Calculated properties

Zr_Ti (site 1 of 2) in Ti2AlC (R3m) (on 1 of 14 sublattice sites) was studied in MGGAC, where its density of electronic states g(E) within roughly 0.4 eV on either side of the Fermi level equals 0.389 states/eV per atom. Within GGA-PBEsol, V_Pd⁰ (next to 2 Al, 2 Hf and 8 Pd) in HfPd6Al (P4/mmm) (32-atom simulation cell) is found to have a density of electronic states g(E) within roughly 0.4 eV on either side of the Fermi level of 0.413 states/eV per atom. Pd5Ge (C2/m) was studied in GGA-PBEsol, where its density of electronic states g(E) within roughly 0.4 eV on either side of the Fermi level equals 0.754 states/eV per atom. NiAg2Cu4 (I4mm) was studied in optPBE-vdW, where its density of electronic states g(E) within roughly 0.4 eV on either side of the Fermi level equals 0.445 states/eV per atom. Within HSEsol, ZrFe3B2 (P6/mmm) is found to have a density of electronic states g(E) within roughly 0.4 eV on either side of the Fermi level of 0.417 states/eV per atom, a spin polarisation in the vicinity of the Fermi level of 28.60 % and a maximum spin magnetic moment on a single atom of 2.604 μ_B. Sb substituting for Si in LaCu6Si2 (P4/mmm) (25% Sb) was studied in r²SCAN, where its density of electronic states g(E) within roughly 0.4 eV on either side of the Fermi level equals 0.349 states/eV per atom. Within r²SCAN, Ca2FeRu3Si2P2 (C2) is found to have a density of electronic states g(E) within roughly 0.4 eV on either side of the Fermi level of 0.486 states/eV per atom and an E_mix (ref. CaFe2SiP and CaRu2SiP, both I4mm) of 15.08 meV/atom. V_Si⁰ in Zr2MoSi2 (P4/mbm) (30-atom simulation cell) was studied in GGA-PBEsol, where its density of electronic states g(E) within roughly 0.4 eV on either side of the Fermi level equals 0.488 states/eV per atom.